r2SCAN+rVV10 run on otherwise clean germanium(001)-2×1, strained by −3.0% in-plane, reaction SiH2* → SiH* + H* (decomposition of an adsorbed fragment; the group's H moves to a surface Ge atom that is bonded to its site) bridging neighbouring atoms of two dimers in one row (Ge and Ge), cell cross-section 2.41 nm² parallel to the surface finished: transition-state interatomic distance of the H–Ge bond made in the reaction = 1.68 angstrom, TS bond length of the Si–H bond that is cleaved = 2.04 angstrom, lower limit of the transition-state imaginary frequency = 553 cm-1
r2SCAN ΔSCF on r2SCAN+rVV10 geometries run on hydroxylated (-111) face of monoclinic-phase ZrO2 bearing 4.5 bridging OH groups per square nanometer, C atom (bonded to 3 H and C) of intact adsorbed RuCpEt(CO)2, surface coverage 0.75 nm⁻² (remark: its lab check passed, but had no case like this) finished: E_B(C 1s) (adsorbate-free surface E_vac = 0, calibrated to one experimental line) = 289.84 eV
transition-state theory with Eckart tunneling on ωB97M-V//ωB97X-D3(BJ) run on the gas-phase protolysis SiH2Cl2 + CH3C(O)OH → SiHCl2OC(CH3)(O) + H2 (remark: this method missed its lab check on rates) finished: log10 P_rxn (per collision, T = 100 °C, high-pressure limit) = -16.3, log10 P_rxn (per collision, T = 200 °C, high-pressure limit) = -14.2, log10 P_rxn (per collision, T = 300 °C, high-pressure limit) = -12.7, log10 P_rxn (per collision, T = 400 °C, high-pressure limit) = -11.7
r2SCAN meta-GGA run on amorphous In-Ga mixed oxide with a molar In-to-Ga ratio of 3:1, Ga atom (bonded to 6 O at 1.97 to 2.08 Å), quenched structure 7, no defects (remark: such values missed their lab check; a learned potential made the glass) finished: ⁷¹Ga quadrupole coupling constant (C_Q) = -14.4 MHz, quadrupole asymmetry parameter η = 0.06
harmonic transition-state theory on optB88-vdW//rev-vdW-DF2 run on (CH3)2NNH2* → N(CH3)2* + NH2* on CH3-precovered Ru(0001) (5.9 CH3/nm²), 1.02 nm² of surface per periodic cell (remark: the same calculation in rev-vdW-DF2 missed its lab check on clean surfaces' barriers; may be too fast, as any rise to the separated fragments isn't counted) finished: base-10 logarithm of the forward reaction rate constant in s⁻¹ at 200 °C = 8.1, base-10 logarithm of the forward reaction rate constant in s⁻¹ at 300 °C = 8.8, base-10 logarithm of the forward reaction rate constant in s⁻¹ at 400 °C = 9.3
r2SCAN on r2SCAN+rVV10 geometries run on amorphous GeS2 network, one H2O molecule, lowest-energy solute site in one amorphous cell, centred 2.44 Å from the nearest atom of the solute-free host, minimum solute–host separation r(O–Ge) = 1.91 Å (remark: not checked against measurements; a learned potential made the glass; bonds of the glass change) finished: solution energy E_sol (gas-phase reference, negative = bound) = -0.47 eV
rev-vdW-DF2 run on H2(ads) → 2 H(ads) on Si-terminated tetragonal WSi2(112), O precoverage 12.1 nm⁻², 1.24 nm² of surface per periodic cell (remark: this method missed its lab check on clean surfaces' barriers; the surface itself rearranges; the layer rearranges into a higher form than its reference, and a lower one may exist; the barrier may be too high, as the path starts above the reactants' lowest state; may include a further rebuilding of the surface; the products may have a lower form, or attract) finished: activation barrier for the back reaction starting from separately adsorbed products = 0.95 eV
PBEsol ΔSCF on r2SCAN+rVV10 geometries run on bare, unpassivated (110) NiAl, N atom (bonded to 2 H and C, and to Al of the surface) of intact adsorbed EtNH2, surface coverage 1.08 nm⁻² (remark: not checked against measurements) finished: core-level N 1s binding-energy shift (relative to N bonded to 2 H and C in gaseous EtNH2, after adding the adsorbate-free surface's work function) = 0.13 eV
optB88-vdW//rev-vdW-DF2 run on H* on Al/Ir-terminated IrAl(110) with 2.9 CH2CHCH2* per nm², 1.02 nm² of surface per periodic cell (remark: the same calculation in rev-vdW-DF2 missed its lab check on clean surfaces) finished: E_f [reference species: H2(g)] = -0.62 eV, change in adsorption energy relative to the clean surface (positive = weaker binding) = -0.05 eV
r2SCAN+rVV10 run on yttrium and molybdenum co-doped tetragonal-phase ZrO2 (P42/nmc), at 6.25% and 3.12% of cation sites, respectively, cell and ions relaxed to zero stress, single Zr29Y2MoO64 SQS cell (remark: this method missed its lab check) finished: ΔE relative to the polar Pca2_1 phase = -0.4 meV per formula unit
r2SCAN on r2SCAN+rVV10 geometries run on amorphous CaMgSi2O6, reaction Ca-O + H2 → Ca-H + H-O of one molecule with one Ca-O bond, at one 2.31 Å bond picked for a low transition state, with the attacked Ca bonded to 6 O, and the leaving O to 1 Si and 2 Ca at angles of 108° and 132° to the bond (remark: the same calculation in r2SCAN+rVV10 missed its lab check on reaction energies; a learned potential made the glass; other bonds change too; the search is unsure in glasses with a metal; the attacked bond doesn't fully break) finished: energy of reaction from the separated gas molecule and glass, negative when energetically favored = 0.95 eV
HSE06 on r2SCAN geometries run on Mg-doped 4H-SiC (P6₃mc, 1.3×10²¹ cm⁻³, 2.78% of Si sites substituted), dopants: neutral and periodic, site: quasi-cubic, neighbors: 4 C, lattice: undoped r2SCAN, site symmetry: 3m, SOC: off (remark: not checked against measurements; another form is close in energy, and other methods may prefer it) finished: band velocity ratio to the undoped crystal, valence band, unfolded from the dopant superlattice, at the one-hole-per-dopant level = 0.85, percentage of spectral weight left in the unfolded valence band at the level reached if each dopant contributed one hole = 70 %, atom-projected Mg fraction of the valence band at E_F for a hole density equal to the dopant density = 1.3 %, undoped-host share of the valence band on the replaced atom at the Fermi level for one hole per dopant = 0.8 %